## Sn-substituted InAlP2 (P-4m2, 6.25% of In atoms replaced, dopant density 6.8×10²⁰ cm⁻³), ordered alloy, periodic array of neutral dopants, at the undoped r2SCAN lattice, no spin-orbit coupling
TASK on r2SCAN geometries results
remark: not checked against measurements; its carriers are neither clearly free nor bound
separation above the conduction band edge of the valley at 0.21 of the way from Γ to Z, undoped host: 0.108 eV
shift on doping of the conduction valley located 0.21 of the way from Γ to Z relative to the conduction band minimum: 0.006 eV
energy of the conduction valley at R relative to the band edge in the undoped host: 0.103 eV